Simulation summary

With r2SCAN with semicore states, we obtain for an O atom (bonded to 2 Ga and 1 Zn at 1.82 to 1.99 Å) in amorphous InGaZnO₄ cooled from the melt at 270 K/ps (defect-free, quenched sample 8) (remark: such values missed their lab check; a learned potential made the glass) a ¹⁷O quadrupole coupling constant (C_Q) of 4.60 MHz.